Calculated properties

Mg2Si (Fm-3m), temperature: 900, bands: hse06
functional: Boltzmann transport at a constant relaxation time (r2SCAN's bands fitted to HSE06's, with spin-orbit coupling)
S (undoped, T = 900 K): -28 uV/K

ordered In<sub>0.875</sub>Al<sub>0.125</sub>As (F-43m, cubic), temperature: 900, bands: hse06
functional: Boltzmann transport at a constant relaxation time (r2SCAN's bands fitted to HSE06's, with spin-orbit coupling)
S (undoped, T = 900 K): -262 uV/K